{"formula": "tetragonal Gd-Cu-Zn compound Gd₆Cu₇Zn₁₆", "sg": "I4̄2m", "xc": "PBE+U", "computed gap between occupied and unoccupied bands at the sampled k-points (may overestimate the band gap, reported as 0 below 0.1 eV) [eV]": 0.00}
{"formula": "tetragonal tin zinc oxide SnZnO₂", "sg": "P4mm", "xc": "PBE+D3(BJ)", "remark": "doubtful", "hole effective mass (harmonic mean over directions) [m₀]": 1.094}
{"formula": "rhombohedral InGaNAs", "sg": "R3m", "case": "(112̄0)-plane biaxial strain: -1%", "xc": "DFT-LDA", "remark": "doubtful", "strain energy E_s [meV per atom]": 1.015}
{"formula": "2H-Si₀.₅Ge₀.₅", "xc": "WC", "volume per atom [Å³ per atom]": 21.2}
{"formula": "NaTl-type lithium aluminide", "case": "(111)-plane biaxial strain: -2%", "xc": "MACE-MPA-0 (machine-learned potential)", "volume per atom [Å³ per atom]": 15.4}
{"formula": "Pb₂SnGeS₄", "case": "free-standing 2D crystal", "xc": "DFT (PBEsol)", "remark": "doubtful", "conduction band minimum below the vacuum level [eV]": 2.70}
{"formula": "tetragonal ScAsO₄ (scandium orthoarsenate)", "sg": "I4̄", "xc": "DFT (PBEsol)", "formation energy from the elements [eV atom⁻¹]": -2.15}
{"formula": "Heusler LuCu₂In", "case": "applied [110]–[001] shear of +0.75%", "xc": "DFT (PBEsol)", "computed bandgap [eV]": 0.00}